{"formula": "film of RbLuS2 (10-14) on iron disilicide (201)", "xc": "r²SCAN+rVV10", "separation work [J/m²]": 1.10, "minimum interfacial distance [angstrom]": 2.17, "potential step due to the interface dipole [eV]": -1.53}
{"formula": "P63/mmc Ru(0001) on Immm Rb2PtS2(011)", "xc": "r²SCAN+rVV10", "minimum interfacial distance [angstrom]": 2.37, "potential step due to the interface dipole [eV]": 3.86}